First-principles data

When Zr randomly substituted for Mo in cubic molybdenum (space group Im$\bar{3}$m) (12.0 defects per 100 lattice sites) is calculated with PBEsol, the root-mean-square displacement of atoms from their ideal lattice positions is 0.06 angstrom and the maximum principal strain across cells, referenced to the volume-matched perfect crystal, with an uncertainty of up to 2 percentage points is 0.1 %.
We ran PBEsol on Zn randomly substituted for Al in cubic scandium trialuminide (space group Pm$\bar{3}$m) (Al-site fraction 4%, overall site fraction 2.9/100) and found that its root-mean-square displacement of atoms from their ideal lattice positions is 0.01 angstrom and its maximum principal strain across cells, referenced to the volume-matched perfect crystal, with an uncertainty of up to 2 percentage points is 0.1 %.
When Ti randomly substituted for Zr in cubic zirconium(III) nitride (space group Fm$\bar{3}$m) (Zr-site fraction 6%, overall site fraction 2.9/100) is calculated with PBEsol, the root-mean-square displacement of atoms from their ideal lattice positions is 0.03 angstrom and the maximum principal strain across cells, referenced to the volume-matched perfect crystal, with an uncertainty of up to 2 percentage points is 0.3 %.
We ran PBEsol on Cl randomly substituted for Ir in cubic IrAl (space group Pm$\bar{3}$m) (Ir-site fraction 12%, overall site fraction 6.1/100) (remark: many defects may have changed form on relaxing; not fully relaxed) and found that its root-mean-square displacement of atoms from their ideal lattice positions is 0.24 angstrom and its maximum principal strain across cells, referenced to the volume-matched perfect crystal, with an uncertainty of up to 2 percentage points is 1.3 %.
When Ni randomly substituted for Al in cubic trinickel aluminide (space group Pm$\bar{3}$m) (12.0 per 100 lattice sites, i.e. 48% of the Al sublattice, ferromagnetic initialization) is calculated with PBEsol, the root-mean-square displacement of atoms from their ideal lattice positions is 0.02 angstrom and the maximum principal strain across cells, referenced to the volume-matched perfect crystal, with an uncertainty of up to 2 percentage points is 0.1 %.
We ran PBEsol on Al randomly substituted for Si in cubic cobalt disilicide (space group Fm$\bar{3}$m) (Si-site fraction 9%, overall site fraction 5.8/100) and found that its root-mean-square displacement of atoms from their ideal lattice positions is 0.04 angstrom and its maximum principal strain across cells, referenced to the volume-matched perfect crystal, with an uncertainty of up to 2 percentage points is 0.3 %.
When W randomly substituted for Al in cubic nickel monoaluminide (space group Pm$\bar{3}$m) (Al-site fraction 12%, overall site fraction 6.1/100) is calculated with PBEsol, the root-mean-square displacement of atoms from their ideal lattice positions is 0.08 angstrom and the maximum principal strain across cells, referenced to the volume-matched perfect crystal, with an uncertainty of up to 2 percentage points is 1.7 %.
We ran PBEsol on randomly placed Cu atoms on W sites in WC (space group P-6m2) (11.8 per 100 lattice sites, or 24% of the W sites) and found that its root-mean-square displacement of atoms from their ideal lattice positions is 0.09 angstrom and its maximum principal strain across cells, referenced to the volume-matched perfect crystal, with an uncertainty of up to 2 percentage points is 1.3 %.
When Cl randomly substituted for Si in orthorhombic nickel monosilicide (space group Pnma) (Si-site fraction 24%, overall site fraction 12.0/100) is calculated with PBEsol (remark: a cell changed shape, which a film might not allow), the root-mean-square displacement of atoms from their ideal lattice positions is 0.30 angstrom and the maximum principal strain across cells, referenced to the volume-matched perfect crystal, with an uncertainty of up to 2 percentage points is 4.1 %.
When Cu randomly substituted for W in cubic wolfram (space group Im$\bar{3}$m) (6.0 defects per 100 lattice sites) is calculated with PBEsol, the root-mean-square displacement of atoms from their ideal lattice positions is 0.03 angstrom and the maximum principal strain across cells, referenced to the volume-matched perfect crystal, with an uncertainty of up to 2 percentage points is 0.1 %.
When randomly placed W atoms on Rh sites in Rh (space group Fm-3m) (12.0 per 100 lattice sites) is calculated with PBEsol, the root-mean-square displacement of atoms from their ideal lattice positions is 0.04 angstrom and the maximum principal strain across cells, referenced to the volume-matched perfect crystal, with an uncertainty of up to 2 percentage points is 0.1 %.
We ran PBEsol on Nb randomly substituted for Ta in cubic elemental tantalum (space group Im$\bar{3}$m) (25.0 defects per 100 lattice sites) and found that its root-mean-square displacement of atoms from their ideal lattice positions is 0.02 angstrom and its maximum principal strain across cells, referenced to the volume-matched perfect crystal, with an uncertainty of up to 2 percentage points is 0.3 %.
We ran PBEsol on Ti randomly substituted for Al in tetragonal titanium trialuminide (space group I4/mmm) (D022 lattice, 4% of Al sites (3.1 per 100 sites overall), SCF started from a ferromagnetic guess) (remark: relaxed without spin) and found that its root-mean-square displacement of atoms from their ideal lattice positions is 0.03 angstrom and its maximum principal strain across cells, referenced to the volume-matched perfect crystal, with an uncertainty of up to 2 percentage points is 0.5 %.
We ran PBEsol on Ir randomly substituted for Cu in cubic copper (space group Fm$\bar{3}$m) (12.0 defects per 100 lattice sites) and found that its root-mean-square displacement of atoms from their ideal lattice positions is 0.04 angstrom and its maximum principal strain across cells, referenced to the volume-matched perfect crystal, with an uncertainty of up to 2 percentage points is 0.2 %.
We ran PBEsol on Zr randomly substituted for Ti in orthorhombic titanium disilicide (space group Fddd) (Ti-site fraction 74%, overall site fraction 24.8/100) and found that its root-mean-square displacement of atoms from their ideal lattice positions is 0.06 angstrom and its maximum principal strain across cells, referenced to the volume-matched perfect crystal, with an uncertainty of up to 2 percentage points is 0.7 %.